DFT results

crystal	space group	system	theory	remark	calculated bandgap [eV]
Pt2AgCu4	R3m	(11-20) surface, 4.0 Å film	DFT-HSE06	-	0.00
tetragonal Cs2RhF4Cl2	I4/mmm, No. 139	-	DFT-HSE06	-	2.18
In3Al2N2P3	Imm2	-	DFT-HSE06	-	1.03
tetragonal Sc4ZrN4(100) slab	I4/m, No. 87	10.7 Å film	HISS	-	0.00
trigonal MgPb2S2Se	P3m1, No. 156	-	WC	-	0.48
Sb4SeTe5	Imm2	-	DFT-HSE06	-	0.00
monoclinic MgRuO4	P2/c, No. 13	-	vdW-DF2	-	0.00
hexagonal CrRh2(10-10) slab	P6_3/mmc, No. 194	4.6 Å film	GAM	doubtful	0.00
orthorhombic Co2PtNi4(010) slab	Imm2, No. 44	7.0 Å film	DFT-r2SCAN	-	0.00
orthorhombic Ta2Pd(010) slab	Fmmm, No. 69	12.8 Å film	HSE12	-	0.00
tetragonal Mg4ZrAg5(110) slab	P4/mmm, No. 123	9.0 Å film	DFT-r2SCAN	-	0.00
Sn3Si3N8	Imm2	-	GW (G0W0@PBEsol)	-	2.64
orthorhombic SrMgSn(001) slab	Pnma, No. 62	4.4 Å film	DFT-HSE06	-	0.96
cubic MnFe2Ge(110) slab	F-43m, No. 216	4.0 Å film	DFT-r2SCAN	-	0.00
orthorhombic Pb4SnS4Se	Imm2, No. 44	-	DFT-r2SCAN	-	0.35
monoclinic Cd3Zn2SeTe4	Cm, No. 8	-	DFT-PBEsol	-	0.45